{"compound": "hexagonal yttrium oxysulphide", "system": "O interstitial", "method": "r2SCAN with HSE06 band edges", "unpaired-electron count n_unp at a net charge of +2": 0.00, "unpaired-electron count n_unp at a net charge of +1": 1, "unpaired-electron count n_unp at a net charge of 0": 0.00, "unpaired-electron count n_unp at a net charge of -2": 0.00}
{"compound": "BaAl2(P2O7)2", "space_group": "P-1", "system": "Si at the Al position", "method": "r2SCAN with HSE06 band edges", "unpaired-electron count n_unp at a net charge of +1": 0.00, "unpaired-electron count n_unp at a net charge of 0": 1, "unpaired-electron count n_unp at a net charge of -1": 0.00}
{"compound": "BaW2TeO9", "space_group": "P21", "system": "Te vacancy defect", "method": "r2SCAN with HSE06 band edges", "unpaired-electron count n_unp at a net charge of +2": 0.00, "unpaired-electron count n_unp at a net charge of +1": 1, "unpaired-electron count n_unp at a net charge of 0": 2, "unpaired-electron count n_unp at a net charge of -2": 0.00, "unpaired-electron count n_unp at a net charge of -4": 0.00}
{"compound": "alpha-quartz silicon dioxide", "system": "Na in an interstitial position", "method": "r2SCAN with HSE06 band edges", "remark": "further charges may be stable", "unpaired-electron count n_unp at a net charge of +1": 0.00, "unpaired-electron count n_unp at a net charge of 0": 1}
{"compound": "beta-vanadium(V) oxide", "space_group": "P21/m", "system": "vanadium vacancy defect, atomic position 2e: 0.74, 0.25, 0.22", "method": "r2SCAN+rVV10 with HSE06 band edges", "unpaired-electron count n_unp at a net charge of +1": 0.00, "unpaired-electron count n_unp at a net charge of 0": 1, "unpaired-electron count n_unp at a net charge of -1": 2, "unpaired-electron count n_unp at a net charge of -5": 0.00}
{"compound": "InGaAlSb3", "space_group": "Imm2", "system": "Sb vacancy defect, 2b site (0, 0.5, 0.91)", "method": "r2SCAN+rVV10 with HSE06 band edges", "remark": "further charges may be stable", "unpaired-electron count n_unp at a net charge of +1": 0.00, "unpaired-electron count n_unp at a net charge of -1": 0.00, "unpaired-electron count n_unp at a net charge of -2": 1}
{"compound": "RbPt2S3", "space_group": "R-3m", "system": "S vacancy defect", "method": "r2SCAN with HSE06 band edges", "unpaired-electron count n_unp at a net charge of +2": 0.00, "unpaired-electron count n_unp at a net charge of +1": 1, "unpaired-electron count n_unp at a net charge of 0": 0.00, "unpaired-electron count n_unp at a net charge of -1": 1}
{"compound": "CaSe2O5 (calcium diselenite)", "space_group": "Pbca", "system": "O vacancy defect, 8c (0.24, 0.13, 0.77)", "method": "r2SCAN with HSE06 band edges", "remark": "further charges may be stable", "unpaired-electron count n_unp at a net charge of +2": 0.00, "unpaired-electron count n_unp at a net charge of +1": 1, "unpaired-electron count n_unp at a net charge of 0": 0.00}
{"compound": "Ba2YAlSe5", "space_group": "P-1", "system": "Ba-on-Y antisite defect", "method": "r2SCAN+rVV10 with HSE06 band edges", "unpaired-electron count n_unp at a net charge of +1": 0.00, "unpaired-electron count n_unp at a net charge of 0": 1, "unpaired-electron count n_unp at a net charge of -1": 0.00}
{"compound": "AgMoO2(PO4)", "space_group": "P21/c", "system": "Sr at the Ag position, atomic position 4e: 0.08, 0.21, 0.13", "method": "r2SCAN with HSE06 band edges", "remark": "further charges may be stable", "unpaired-electron count n_unp at a net charge of +1": 0.00, "unpaired-electron count n_unp at a net charge of 0": 1}
{"compound": "HgBeTe2", "space_group": "I-42d", "system": "Be vacancy defect", "method": "r2SCAN+rVV10 with HSE06 band edges", "remark": "further charges may be stable", "unpaired-electron count n_unp at a net charge of +2": 0.00, "unpaired-electron count n_unp at a net charge of 0": 0.00, "unpaired-electron count n_unp at a net charge of -1": 1, "unpaired-electron count n_unp at a net charge of -2": 0.00}
{"compound": "AgHg2GaS4", "space_group": "I-42m", "system": "Mg at the Ga position", "method": "r2SCAN with HSE06 band edges", "unpaired-electron count n_unp at a net charge of +1": 0.00, "unpaired-electron count n_unp at a net charge of 0": 1, "unpaired-electron count n_unp at a net charge of -1": 0.00}
{"compound": "paratellurite (tellurium dioxide)", "system": "Sb at the Te position", "method": "r2SCAN with HSE06 band edges", "unpaired-electron count n_unp at a net charge of +1": 0.00, "unpaired-electron count n_unp at a net charge of 0": 1, "unpaired-electron count n_unp at a net charge of -1": 0.00}
{"compound": "MoO3-II", "space_group": "P21/m", "system": "interstitial H", "method": "r2SCAN+rVV10 with HSE06 band edges", "remark": "further charges may be stable", "unpaired-electron count n_unp at a net charge of +1": 0.00, "unpaired-electron count n_unp at a net charge of 0": 1}
{"compound": "GaAl3P4", "space_group": "P-43m", "system": "Ce at the Ga position", "method": "r2SCAN with HSE06 band edges", "unpaired-electron count n_unp at a net charge of +1": 0.00, "unpaired-electron count n_unp at a net charge of 0": 1}
{"compound": "ZnAl10O16", "space_group": "R3m", "system": "In on Zn's site", "method": "r2SCAN with HSE06 band edges", "unpaired-electron count n_unp at a net charge of +1": 0.00, "unpaired-electron count n_unp at a net charge of 0": 1, "unpaired-electron count n_unp at a net charge of -1": 0.00}